Within DFT (r2SCAN), Zr on Zn's site in ZnInGaO4 (R3m) is found to have a closest zirconium–oxygen distance, charge state +2 of 1.99 Å and a zirconium displacement from the lattice site in the +2 charge state of 0.04 Å.
Within r²SCAN+rVV10, the band of the O-H stretch of hydrogen-bonded OH bonded to Si (the higher in wavenumber of 2 such; one mode per cell) at the reacting site after the step O-H* + O-Hf(C5H5)(NMe2)2* → (O)2Hf(C5H5)(NMe2)* + HNMe2 (earlier: HfCp(NMe2)3 binds at O-H and loses NMe2 as HNMe2) on amorphous SiO₂ surface with 4.1 OH groups per nm² (1.5 nm² supercell) (remark: such values missed their lab check in r2SCAN+rVV10; one small patch, and a learned potential made the glass; the product may have lower forms) is found to have a ν̃_harm of 3347 cm⁻¹ and a ν̃_harm with H replaced by ²H of 2440 cm⁻¹.